{"formula": "am-HfO2 with a surface F concentration of 6.7 at./nm²", "case": "surface Hf atom (bonded to 5 O and F, and to F of the adsorbate; 3.2 Å below the adsorbate-free surface's top heavy atom) beside reacted HF (split into F (on Hf) and H (on O)), coverage = 0.84/nm2", "xc": "r2SCAN ΔSCF on r2SCAN+rVV10 geometries", "remark": "its lab check passed, but had no case like this; one small patch, and a learned potential made the glass; the surface is metastable, as it has a lower form; its calibration, in a metal, may not carry over; other products may be lower; less sure for a transition metal in a compound", "Hf 4f7/2 core-level binding energy (CLBE, from the surface's pre-adsorption vacuum level, aligned to one measured peak) [eV]": 22.39}